When unstrained BaZrSi3O9 (benitoite structure, P-6c2) is measured, a = 6.755, c = 9.98 Å (X-ray powder diffraction) and the density is 3.85 g/cm³ (X-ray density, X-ray powder diffraction). DFT-PBE gives BaZrSi3O9 (space group P-6c2) (-3% biaxial strain in the (0001) plane) a length of lattice vector a of 6.642 Å, a cell parameter along the c axis of 10.40 Å, a calculated density of 3.817 g/cm3, a mean NN distance of 1.741 Å, a shortest O–neighbor distance in the first coordination shell of 1.624 Å and a maximum first-shell O–neighbour separation r_max of 1.648 Å.